Computed values

Crystal; Case; Functional; Remark; Energy of the transition state with respect to the separated reactants [eV]; Activation barrier from the adsorbed state [eV]
a-HfO2 with a surface OH coverage of 6.7 per nm²; "reaction O-[C3H9Si]* + HfCp(OMe)3 → O-Hf(C5H5)(OMe)2* + [C3H9Si]OMe (HfCp(OMe)3 = (cyclopentadienyl)trimethoxohafnium) at a full inhibitor layer of (dimethylamino)trimethylsilane (bound by SiMe3(NMe2) + H* → SiC3H9* + C2H7N; 2.5 per nm²), lateral cell area: 1.19 nm²"; optB88-vdW//r2SCAN+rVV10; "not checked against measurements; from a constrained structure, not a true saddle; one patch of a glass that a learned potential made"; 0.12; 1.28